First-principles data

According to r2SCAN on HSE06 geometries, the Tc_Ti defect in antiferrodistortive strontium titanate (charge +1, spin 1, about C1 symmetry, nucleus: Tc with 6 O at 1.89 to 2.01 Å, part of the defect and with the most spin) (remark: transition-metal guests' couplings missed their lab check; some of the distortion may be the host's own; the orbital term is left out, and may be large) has a ⁹⁹Tc Fermi-contact hyperfine constant of -309 MHz and a technetium-99 anisotropic hyperfine coupling b (A∥ = a + 2b) of 57.8 MHz.